Formula; Space group; System; Theory; True compressive stress (at 0.8% compressive strain) [GPa]; True compressive stress (at 2% compressive strain) [GPa]; True compressive stress (at 4% compressive strain) [GPa]; True compressive stress (at 6% compressive strain) [GPa]
Ru; Fm-3m; under [110] uniaxial compressive stress; DFT (PBEsol); 4.30; 11.3; 24.6; 40.6